First-principles data

compound	symmetry	system	theory	remark	result
Mo3 S1 Se5	Cm	2D form, number of layers: 3	HSE06@PBE	-	calculated band gap 1.31 eV
InSe	R3m	sheet, 1 layer	rSCAN	-	ionization energy 6.35 eV
Na1 O4 Ti1 W1	-	neutral vacant Na site in a sheet, supercell size: 28 atoms	GGA-PBEsol	doubtful	work function 6.62 eV
LuAl3	P63/mmc	-	MACE-MPA-0 (machine-learned potential)	-	bulk modulus 75 GPa